Calculated properties

Calculations on the C54 TiSi2 (011) twin boundary with Mn substituting for Ti (coverage of 0.88 solute atoms per nm², with c the longest axis and a the shortest) with DFT-PBEsol (remark: not checked against measurements; the solute's site lies off the boundary plane) yield a segregation energy relative to the equivalent site in bulk TiSi2 (negative if bound), most stable site of -0.02 eV.